First-principles data

formula	symmetry	functional	remark	result
ordered Ga0.75Al0.25P0.5Sb0.375As0.125	Cm, no. 8	DFT (r2SCAN)	-	hole mass (harmonic mean over directions) 0.176 m_e; energy of mixing from Ga3AlP2Sb2 and Ga3AlP2As2 in the Pm structure 6.938 meV/atom
Mg2PbMnO6	R3, no. 146	HLE16	doubtful	hole mass (harmonic mean over directions) 3.446 m_e
BaAs	P-62m, no. 189	DFT-PBEsol	doubtful: the gap is so narrow that the bands may be inverted	hole mass (harmonic mean over directions) 0.650 m_e
InAl4AsSb2P2	Imm2	DFT (r2SCAN)	-	hole mass (harmonic mean over directions) 0.317 m_e; energy of mixing from InAl4AsSb4 and InAl4AsP4 in the Imm2 structure 43.05 meV/atom
ordered Mg0.2Cd0.4Zn0.4Se	R3m, no. 160	DFT (r2SCAN)	-	hole mass (harmonic mean over directions) 0.388 m_e
CsNaTlSb	R3m, no. 160	hybrid DFT (HSE06)	-	hole mass (harmonic mean over directions) 0.440 m_e
ordered Na0.5Li0.5Mg2InSe4	Pm, no. 6	DFT (r2SCAN)	doubtful	hole mass (harmonic mean over directions) 1.001 m_e
ZrS2	R-3m, no. 166	rVV10	-	hole mass (harmonic mean over directions) 0.768 m_e